Computed values

CoI<sub>2</sub>, 2D form, untwisted bilayer, I over a subsurface I site of the other layer | HSE06 | net magnetization: 0.33 μB/atom